OFR2 gives rhombohedral Cu₈Ag [No. 148] (remark: doubtful) a DOS within ~0.2 eV of E_F of 0.303 states/eV per atom. r2SCAN+D3(BJ) predicts that tetragonal GeBr₄ [No. 121] (3 GPa) (remark: doubtful) has a hole effective mass (harmonic mean over directions) of 0.817 m_e. r2SCAN+D3(BJ) predicts that rhombohedral MoNbS₄ [No. 160] has a volume per atom of 18 Å³ per atom. r²SCAN predicts that hexagonal AuLuSi [No. 187] (+2.25% uniaxial deformation along [0001]) has a DOS within ~0.2 eV of E_F of 0.313 states/eV per atom. DD-r2SCANH gives orthorhombic CO₂ [No. 60] (1.5 GPa) a computed direct band gap of 11.79 eV. SCAN predicts that zircon-type VYO₄ (biaxially strained by +1% in the (100) plane) has an electron effective mass of 1.16 m_e. r²SCAN gives monoclinic NiCo₃Ru₂ [No. 6] (3 GPa) a distance from Ni to its farthest first-shell neighbor of 2.623 Å and a relative volume variation of -1.195 %. HSEsol predicts that orthorhombic Mo₉Nb₂Ti [No. 71] has a DOS within ~0.4 eV of E_F of 0.426 states/eV per atom. PET-OMAD-S (machine-learned potential) gives hexagonal Ti₃YN₄ [No. 194] (in the unit cell of YHf₃N₄) a Hill shear modulus of 97.25 GPa, a Young's modulus (Voigt–Reuss–Hill average) of 233.4 GPa, an elastic stiffness c11 of 269.6 GPa, an elastic stiffness c12 of 69.88 GPa, an elastic stiffness c13 of 52.94 GPa and an elastic stiffness c33 of 277.7 GPa. SCAN gives monoclinic ZrSnBr₆ [No. 12] (remark: doubtful) an electron effective mass of 1.06 m_e. PBEsol gives tetragonal Sn₂Fe [No. 140] (+4.5% [100]/[001] shear strain) a mean distance to the closest neighbouring atom of 2.678 Å, a shortest Sn–neighbor distance in the first coordination shell of 2.703 Å and a distance from Sn to its farthest first-shell neighbor of 3.446 Å. PBEsol predicts that BaSr2Ti3O9 [P-3m1] has a volume per atom of 12 Å³ per atom. HSE06 predicts that tetragonal Au₆TaMg [No. 123] has a DOS within ~0.2 eV of E_F of 0.415 states/eV per atom, a Hill shear modulus of 30.23 GPa, a Young's modulus (Voigt–Reuss–Hill average) of 84.60 GPa, an elastic stiffness c11 of 161.8 GPa, an elastic stiffness c12 of 135.8 GPa and an elastic stiffness c13 of 125.5 GPa. rVV10 gives monoclinic C₆N₆Se₃ [No. 11] an electron effective mass of 1.48 m_e. MACE-MPA-0 (machine-learned potential) gives Ru3Ni2Co2 [C2/m] a volume per atom of 12 Å³ per atom. rVV10 gives monoclinic ordered Mg₂TeI₁.₅Br₀.₅ [No. 8] a bulk modulus B_0 of 24 GPa. HSE06 predicts that hexagonal SrNaSb [No. 194] (-0.5% uniaxial deformation along [11̄00]) has a volume per atom of 32 Å³ per atom. CHGNet 0.3.0 (machine-learned potential) predicts that monoclinic ordered Ge₀.₇₅Si₀.₂₅ [No. 11] (biaxially strained by -1% in the (001) plane) (remark: without LO-TO splitting) has a highest Γ-point phonon frequency of 458 cm⁻¹. MACE-MPA-0 (machine-learned potential) predicts that rhombohedral Zn₄BeS₃Se₂ [No. 160] has a bulk modulus B_0 of 66 GPa. r²SCAN gives Ti4ZrSiN2 [P-6m2] a volume per atom of 14 Å³ per atom. r²SCAN predicts that trigonal MnCo₂La₆ [No. 162] has a formation energy of 0.2 eV per atom. r²SCAN gives orthorhombic ordered Hf₀.₇₅Ti₀.₂₅TaSi [No. 38] (biaxially strained by -2% in the (001) plane) a cell length a of 5.016 Å, a lattice constant b of 8.676 Å, a unit-cell edge length c of 8.986 Å, a ρ of 12.05 g/cm3, a mean distance to the closest neighbouring atom of 2.592 Å and a shortest Ta–neighbor distance in the first coordination shell of 2.604 Å. HSE12 gives orthorhombic ordered Hg₀.₄Cd₀.₆Se₀.₈Te₀.₂ [No. 44] a computed direct band gap of 0.851 eV. HSE06+D3 predicts that ZrSnPtSe6 [P3m1] (+3% biaxial strain in the (0001) plane, other dimensions held) has a computed direct band gap of 1.320 eV, an E_strain of 21.38 meV per atom and a direction-averaged in-plane stress σ_ip (positive for tension) of 4.317 GPa. MS-PBEl gives tetragonal FeLaBaO₄ [No. 107] a magnetic moment of 0.7 μ_B/atom. PBEsol gives cubic CuCo [No. 221] a formation energy of 0.3 eV per atom. r2SCAN+D3(BJ) predicts that monoclinic C₁₄H₁₄Cl₂N₂O₄Pt [No. 15] (4.5 GPa) (remark: doubtful) has a hole effective mass (harmonic mean over directions) of 3.189 m_e. PET-OMAD-S (machine-learned potential) predicts that rhombohedral ordered Sn₁.₅Si₂Ge₂.₅C [No. 160] has a volume per atom of 21 Å³ per atom. Stillinger-Weber (force field) gives monoclinic ordered Hg₀.₂₅Zn₀.₇₅S₀.₂₅Se₀.₇₅ [No. 8] a lowest optical-branch frequency at the BZ center (negative for an imaginary mode) of 61.43 cm⁻¹. PBEsol predicts that tetragonal TiGa₂InP₄ [No. 111] has a formation energy of -0.3 eV per atom. HSE06 predicts that orthorhombic V₃Ta₃N₁₀ [No. 38] (+1% equibiaxial strain in (001), other strain components zero) has a computed bandgap of 1.4 eV. r2SCAN+D3(BJ) gives orthorhombic TiSe₅ [No. 63] (0.5 GPa) a cell length a of 3.554 Å, a lattice constant b of 13.26 Å, a unit-cell edge length c of 12.09 Å, a ρ of 5.162 g/cm3, a mean distance to the closest neighbouring atom of 2.489 Å and a shortest Se–neighbor distance in the first coordination shell of 2.331 Å.